First-principles data

Mg3ZnO4 in Pm-3m, (100) surface
functional: r²SCAN+rVV10
surface energy: 1.2 J/m²

Cs2Au3Zn3 in R-3m, (0001) surface
functional: DFT (r2SCAN)
surface energy: 0.3 J/m²

KIrSe2 in R-3m, (0001) surface
functional: r²SCAN+rVV10
surface energy: 0.6 J/m²

Ca2YC6 (131) surface in No. 12
functional: DFT (r2SCAN)
surface energy: 0.6 J/m²

Ti3InC2 MAX phase (10-10) surface
functional: DFT (r2SCAN)
surface energy: 2.0 J/m²

ZrTeO4 (011) surface in No. 15
functional: DFT (r2SCAN)
remark: perhaps lowered by a distortion
surface energy: 0.3 J/m²

BiPtSe in P213, (210) surface
functional: r²SCAN+rVV10
surface energy: 0.8 J/m²

HoBO3 (10-14) surface in No. 167
functional: DFT (r2SCAN)
surface energy: 0.9 J/m²

Y3MgN (210) surface in No. 221
functional: DFT (r2SCAN)
surface energy: 1.3 J/m²

Tc2N (0001) surface in No. 194
functional: DFT (r2SCAN)
surface energy: 1.6 J/m²

CaTa3ON5 (010) surface in No. 40
functional: DFT (r2SCAN)
surface energy: 1.9 J/m²

BaGa4 (110) surface in No. 139
functional: r²SCAN+rVV10
surface energy: 1.1 J/m²

TlGeTe2 (112) surface in No. 140
functional: r²SCAN+rVV10
surface energy: 0.3 J/m²

FeAl (iron monoaluminide) in No. 123, (001) surface plane
functional: DFT (r2SCAN)
surface energy: 2.5 J/m²

Hf3SnO8 in P2, (11-1) surface
functional: DFT (r2SCAN)
surface energy: 1.5 J/m²

PtGa (0001) surface in No. 191
functional: DFT (r2SCAN)
surface energy: 1.1 J/m²

GaSbO4 in I41md, (310) surface
functional: DFT (r2SCAN)
surface energy: 1.5 J/m²

Ge3W2O12 (10-14) surface in No. 167
functional: DFT (r2SCAN)
surface energy: 0.6 J/m²

AgZn2AlSe4 in I-4, (102) surface
functional: r²SCAN+rVV10
surface energy: 0.5 J/m²

Mg2WBe3C4 (0001) surface in No. 164
functional: DFT (r2SCAN)
remark: may be polar
surface energy: 2.0 J/m²

Ga3VO7 (02-21) surface in No. 160
functional: DFT (r2SCAN)
remark: may be polar
surface energy: 1.2 J/m²

Cu3Ga (0001) surface in No. 194
functional: DFT (r2SCAN)
surface energy: 1.3 J/m²

Na3C4S (001) surface in No. 71
functional: DFT (r2SCAN)
surface energy: 0.2 J/m²

Ti4TaN5 (310) surface in No. 87
functional: DFT (r2SCAN)
surface energy: 1.5 J/m²

CdAs4 (112) surface in No. 92
functional: r²SCAN+rVV10
surface energy: 0.7 J/m²

NbZn2 in P63/mmc, (11-21) surface
functional: DFT (r2SCAN)
surface energy: 2.2 J/m²

La3CuAs2Te2 in Fdd2, (210) surface
functional: DFT (r2SCAN)
surface energy: 0.8 J/m²

MoZnAs2 (01-12) surface in No. 160
functional: DFT (r2SCAN)
surface energy: 0.8 J/m²

Al3CrO6 in R3, (2-1-13) surface
functional: DFT (r2SCAN)
surface energy: 2.1 J/m²

Ca3As2O6 (010) surface in No. 14
functional: DFT (r2SCAN)
surface energy: 0.4 J/m²

zinc-blende ZnPo (100) surface
functional: r²SCAN+rVV10
surface energy: 0.4 J/m²

Cu2Ta4O11 (10-2) surface in No. 9
functional: r²SCAN+U
surface energy: 1.0 J/m²